Calculated properties

Within ωB97M-V/SMD//B3LYP-D4, the aqueous cleavage of the Si-O bond of Si(OSiH3)3-OH (a cluster model of SiO2) by HCl (3 further explicit waters, etchant at 1 mol/L, its parts already together, direct path with no adduct) (remark: this method missed its lab check; the change with temperature is unreliable) is found to have a Gibbs energy barrier at 80 °C (largest rise from the reactants or any minimum reached first) of 85.5 kJ/mol and a log10 of the Eyring rate per bond in s⁻¹ (80 °C, 1 mol/L of preassociated etchant) of 0.2.
the reaction of H3PO4 with Ge(OH)2F–OGe(OH)3 (model compound for GeO2) that cleaves the Ge–O linkage in aqueous solution (explicit solvation by 3 further H2O, 1 mol dm⁻³ etchant, by an associative mechanism) was studied in ωB97M-V/SMD//B3LYP-D4 (remark: this method missed its lab check; the change with temperature is unreliable), where its Gibbs energy barrier at 80 °C (largest rise from the reactants or any minimum reached first) equals 48.5 kJ/mol, its log10 of the Eyring rate per bond in s⁻¹ (80 °C, 1 mol/L of etchant) equals 5.7, its Gibbs energy barrier at 160 °C (largest rise from the reactants or any minimum reached first) equals 68.9 kJ/mol and its log10 of the Eyring rate per bond in s⁻¹ (160 °C, 1 mol/L of etchant) equals 4.6.
the aqueous oxidation of the Si-H bond of Si-H on the dimer of a nine-atom cage cut from Si(100) and capped with H (a cluster model of silicon) by peracetic acid (3 additional explicit water molecules, 1 M etchant, single-step oxidation) was studied in ωB97M-V/SMD//B3LYP-D4 (remark: this method missed its lab check; the change with temperature is unreliable; B3LYP-D4 and ωB97M-V disagree, so the saddle may be misplaced; probably too high, as this functional overestimates saddles with a long O-O bond), where its Gibbs energy barrier at 80 °C (largest rise from the reactants or any minimum reached first) equals 149.7 kJ/mol and its log10 of the Eyring rate per bond in s⁻¹ (80 °C, 1 mol/L of etchant) equals -9.3.
Within ωB97M-V/SMD//B3LYP-D4, the aqueous cleavage of the Si-N bond of Si(OH)3-NHSiH3 (a cluster model of silicon nitride) by H2O2 (keeping its O-O bond) (explicit solvation by 3 further H2O, 1 mol dm⁻³ etchant, by an associative mechanism) (remark: this method missed its lab check; the change with temperature is unreliable; ωB97M-V's Si-N barriers are far below those from measured etch rates) is found to have a Gibbs energy barrier at 80 °C (largest rise from the reactants or any minimum reached first) of 102.8 kJ/mol and a log10 of the Eyring rate per bond in s⁻¹ (80 °C, 1 mol/L of etchant) of -2.3.
the aqueous cleavage of the In-O bond of InF2(H2O)-OIn(OH)2(H2O) (a cluster model of In2O3) by HF (3 further explicit waters, etchant at 1 mol/L, a path on which the metal first binds the new group) was studied in ωB97M-V/SMD//B3LYP-D4 (remark: this method missed its lab check; the change with temperature is unreliable; the metal has fewer neighbors than in many solids, so may react far more easily than its film; the metal may hold too few waters; ωB97M-V's barriers on metals are below measured ones; forms with a further bridge, which can be much lower, were left out), where its Gibbs energy barrier at 80 °C (largest rise from the reactants or any minimum reached first) equals 52.5 kJ/mol and its log10 of the Eyring rate per bond in s⁻¹ (80 °C, 1 mol/L of etchant) equals 5.1.
Within ωB97M-V/SMD//B3LYP-D4, the aqueous cleavage of the Si-H bond of Si(OSiH3)(SiH3)2-H (a cluster model of silicon's native oxide) by HF2⁻ (3 further explicit waters, etchant at 1 mol/L, associative path) (remark: this method missed its lab check; the change with temperature is unreliable; rough, as its top isn't a saddle) is found to have a Gibbs energy barrier at 80 °C (largest rise from the reactants or any minimum reached first) of 93.6 kJ/mol and a log10 of the Eyring rate per bond in s⁻¹ (80 °C, 1 mol/L of etchant) of -1.0.
Within ωB97M-V/SMD//B3LYP-D4, the reaction of H3PO4 with WO2(OH)–OWO2OH (model compound for WO3) that cleaves the W–O linkage in aqueous solution (3 additional explicit H₂O, etchant at 1 mol L⁻¹, path starting with binding of the new group at the metal center) (remark: this method missed its lab check; the change with temperature is unreliable; rough, as its top isn't a saddle; the metal has fewer neighbors than in many solids, so may react far more easily than its film; the metal may hold too few waters; ωB97M-V's barriers on metals are below measured ones; forms with a further bridge, which can be much lower, were left out) is found to have a Gibbs energy barrier at 80 °C (largest rise from the reactants or any minimum reached first) of 43.9 kJ/mol, a log10 of the Eyring rate per bond in s⁻¹ (80 °C, 1 mol/L of etchant) of 6.4, a Gibbs energy barrier at 160 °C (largest rise from the reactants or any minimum reached first) of 45.0 kJ/mol and a log10 of the Eyring rate per bond in s⁻¹ (160 °C, 1 mol/L of etchant) of 7.5.
Within ωB97M-V/SMD//B3LYP-D4, the reaction in which H2O2 in water oxidizes the germanium–silicon bond of the SiGe model cluster Ge(OH)2F-SiH3 (with 3 extra water molecules treated explicitly, 1 mol L⁻¹ etchant, oxidation via a multistep mechanism) (remark: this method missed its lab check; the change with temperature is unreliable; ωB97M-V's barriers for Ge and SiGe are far above those from measured etch rates) is found to have a Gibbs energy barrier at 80 °C (largest rise from the reactants or any minimum reached first) of 95.7 kJ/mol and a log10 of the Eyring rate per bond in s⁻¹ (80 °C, 1 mol/L of etchant) of -1.3.
Within ωB97M-V/SMD//B3LYP-D4, aqueous-phase scission of the gallium–phosphorus bond in Ga(OH)2(H2O)-PH2 (a molecular model for GaP) by the OH⁻ ion (1 further explicit water, etchant at 1 mol/L, hydrolysis) (remark: this method missed its lab check; the change with temperature is unreliable; the metal has fewer neighbors than in many solids, so may react far more easily than its film; the metal may hold too few waters; with so few waters the separated reactants lie too high, so the etchant seems too reactive; ωB97M-V's barriers on metals are below measured ones) is found to have a Gibbs energy barrier at 80 °C (largest rise from the reactants or any minimum reached first) of 100.3 kJ/mol and a log10 of the Eyring rate per bond in s⁻¹ (80 °C, 1 mol/L of etchant) of -2.0.
Si–O bond cleavage in Si(OSiH3)2(OH)-OSiH3 (SiO2 cluster model) by HF with acetic acid in aqueous solution (3 additional explicit water molecules, 1 M preassociated etchant, associative pathway) was studied in ωB97M-V/SMD//B3LYP-D4 (remark: this method missed its lab check; the change with temperature is unreliable), where its Gibbs energy barrier at 80 °C (largest rise from the reactants or any minimum reached first) equals 62.6 kJ/mol and its log10 of the Eyring rate per bond in s⁻¹ (80 °C, 1 mol/L of preassociated etchant) equals 3.6.
Within ωB97M-V/SMD//B3LYP-D4, the aqueous oxidation of the Si-Si bond of SiH2(SiH3)-SiH3 (a cluster model of silicon) by H2O2 with HCl (3 further explicit waters, etchant at 1 mol/L, its parts already together, one-step oxidation) (remark: this method missed its lab check; the change with temperature is unreliable) is found to have a Gibbs energy barrier at 80 °C (largest rise from the reactants or any minimum reached first) of 152.7 kJ/mol and a log10 of the Eyring rate per bond in s⁻¹ (80 °C, 1 mol/L of preassociated etchant) of -9.7.
Within ωB97M-V/SMD//B3LYP-D4, the reaction of H2SO4 with Ga(OH)2(H2O)–NHGa(OH)2(H2O) (model compound for GaN) that cleaves the Ga–N linkage in aqueous solution (3 more waters included explicitly, 1 mol dm⁻³ etchant with its components already associated, metal first takes up the new ligand) (remark: this method missed its lab check; the change with temperature is unreliable; the metal has fewer neighbors than in many solids, so may react far more easily than its film; the metal may hold too few waters; ωB97M-V's barriers on metals are below measured ones; forms with a further bridge, which can be much lower, were left out) is found to have a Gibbs energy barrier at 80 °C (largest rise from the reactants or any minimum reached first) of 64.3 kJ/mol, a log10 of the Eyring rate per bond in s⁻¹ (80 °C, 1 mol/L of preassociated etchant) of 3.4, a Gibbs energy barrier at 160 °C (largest rise from the reactants or any minimum reached first) of 63.6 kJ/mol and a log10 of the Eyring rate per bond in s⁻¹ (160 °C, 1 mol/L of preassociated etchant) of 5.3.